the formation of V(SiH2Cl)Cl3 from VCl4 and SiH2 via gas-phase insertion was studied in ωB97X-D3(BJ), where its V-Cl distance (broken bond, in the product) equals 3.64 Å, its V-Cl Mayer bond order (broken bond, in the product) equals 0.04, its V-Si distance (new bond in the product) equals 2.42 Å, its V-Si Mayer bond order (new bond in the product) equals 0.91, its Si-Cl distance (new bond in the product) equals 2.05 Å and its Si-Cl Mayer bond order (new bond in the product) equals 1.14.
the gas-phase ligand exchange VOCl3 + Si2H6 → VH(O)Cl2 + SiH3SiH2Cl was studied in ωB97X-D3(BJ), where its V-Cl distance (reacting bond in the first reactant) equals 2.12 Å, its V-Cl Mayer bond order (reacting bond in the first reactant) equals 1.12, its Hirshfeld charge on the V in the first reactant equals 0.45 e, its Si-H distance (reacting bond in the second reactant) equals 1.49 Å, its Si-H Mayer bond order (reacting bond in the second reactant) equals 0.95 and its Hirshfeld charge on the Si at the reaction site in the second reactant equals 0.2 e.
gaseous VCl3(SMe)⁻ (triplet, anion of: trichloro(methanethiolato)vanadium) was studied in ωB97X-D3(BJ), where its V-Cl distance (center to ligand) equals 2.248 Å, its V-S distance equals 2.271 Å, its smallest Cl-V-Cl angle equals 110 degrees, its largest Cl-V-Cl angle equals 112 degrees, its smallest Cl-V-S angle equals 104 degrees and its largest Cl-V-S angle equals 109 degrees.
Within ωB97X-D3(BJ), the product complex of the gas-phase ligand exchange VCl4 + Al(CH3)3 → V(CH3)Cl3 + Al(CH3)2Cl (doublet) is found to have a V-Cl distance (bond that the reaction breaks) of 2.45 Å, a V-Cl Mayer bond order (bond that the reaction breaks) of 0.58, a Al-C distance (bond that the reaction breaks) of 4.38 Å, a Al-C Mayer bond order (bond that the reaction breaks) of 0.00, a V-C distance (bond that the reaction forms) of 2.01 Å and a V-C Mayer bond order (bond that the reaction forms) of 1.14.